DFT results

At the DFT-r2SCAN level, orthorhombic tin vanadium oxide SnVO4 [#65] shows an energy of formation of -2.21 eV/atom.

At the DFT-r2SCAN level, tetragonal beryllium cadmium tin phosphide BeCdSn2P4 [#82] shows an energy of formation of -0.21 eV/atom.